With r2SCAN, we obtain for S diffusion along the Σ19 (331)[1-10] symmetric tilt grain boundary in fcc Cu (remark: this method missed its lab check) a diffusion barrier of the S_CuV_Cu pair along [1-10] of 0.50 eV, a diffusion barrier of the S_CuV_Cu pair along [11-6] of 0.59 eV, a diffusion barrier of the S interstitial or interstitialcy along [1-10] of 0.47 eV and a diffusion barrier of the S interstitial or interstitialcy along [11-6] of 1.27 eV.